Computed values

1. rhombohedral SnGeSeTe (11-20) surface (space group R3m, No. 160), 10.5 Å thick: DFT-r2SCAN VBM depth below vacuum 4.78 eV
2. orthorhombic GaVO4 (110) surface (space group Cmcm, No. 63), 13.8 Å thick: r²SCAN+rVV10 VBM depth below vacuum 4.39 eV
3. tetragonal Cs2SnCl2At2 (100) surface (space group I4/mmm, No. 139), 13.9 Å thick: DFT-HSE06 VBM depth below vacuum 5.09 eV
4. monoclinic Y2Cu2O5 (010) surface (space group C2/m, No. 12), 3.9 Å thick: MS-B86bl VBM depth below vacuum 4.36 eV
5. tetragonal Li2AcBS4 (100) surface (space group I-42m, No. 121), 6.3 Å thick: DFT-r2SCAN VBM depth below vacuum 6.19 eV
6. tetragonal RbNa2TaSe4 (100) surface (space group I-42m, No. 121), 15.1 Å thick: DFT-PBEsol VBM depth below vacuum 5.84 eV
7. monoclinic PtSSe (space group C2/m, No. 12), 2D form, 3 ML: HSE06+D3 VBM depth below vacuum 5.74 eV
8. monoclinic Cs2SrZn2S4 (110) surface (space group C2/m, No. 12), 11.8 Å thick: DFT-HSE06 VBM depth below vacuum 5.54 eV
9. tetragonal NaAlSe2 (110) surface (space group I-42d, No. 122), 9.4 Å thick: DFT-HSE06 VBM depth below vacuum 6.19 eV
10. hexagonal Mg3BN3 (0001) surface (space group P63/m, No. 176), 6.7 Å thick: DFT-r2SCAN VBM depth below vacuum 5.03 eV
11. SrCaNF (space group R3m), (11-20) surface, 5.4 Å film: DFT-r2SCAN VBM depth below vacuum 2.60 eV
12. Ca5ZnO6 (space group C2/m), (010) surface, 10.0 Å film: DFT-PBEsol VBM depth below vacuum 3.48 eV
13. hexagonal BaPdO3 (10-10) surface (space group P63mc, No. 186), 19.6 Å thick: TM VBM depth below vacuum 3.75 eV
14. InGaNSb (space group Pmn21), (100) surface, 9.6 Å film: r²SCAN+SOC VBM depth below vacuum 4.84 eV
15. monoclinic TlAuI6 (100) surface (space group C2/m, No. 12), 21.6 Å thick: DFT-r2SCAN VBM depth below vacuum 5.92 eV
16. SrTa2O6 (space group P-31m), (11-20) surface, 7.9 Å film: DFT-r2SCAN VBM depth below vacuum 7.83 eV
17. monoclinic InAl2As3 (010) surface (space group Cc, No. 9), 6.2 Å thick: DFT-r2SCAN VBM depth below vacuum 5.44 eV
18. orthorhombic In2AlN2As (100) surface (space group Imm2, No. 44), 3.7 Å thick: rev-vdW-DF2 VBM depth below vacuum 5.48 eV
19. rhombohedral UO2F2 (space group R-3m, No. 166), 2D form, 3 ML: LDA+SOC VBM depth below vacuum 8.86 eV
20. CaSn2Te3, (001)-oriented film, ~13 Å slab cut parallel to {110} of the cubic parent structure, with Se occupying the outermost Te sites: HLE16 VBM depth below vacuum 6.10 eV
21. orthorhombic Mg2SSe (010) surface (space group Pmmn, No. 59), 10.6 Å thick: SCAN VBM depth below vacuum 5.31 eV
22. monoclinic In3Ga2AsSb4 (010) surface (space group Cm, No. 8), 6.7 Å thick: DFT-HSE06 VBM depth below vacuum 5.02 eV
23. monoclinic Na5Cl4Br (010) surface (space group C2/m, No. 12), 4.0 Å thick: TASK VBM depth below vacuum 6.77 eV
24. tetragonal B2PAs (110) surface (space group I-42d, No. 122), 9.8 Å thick: PBEsol+D3(BJ) VBM depth below vacuum 5.24 eV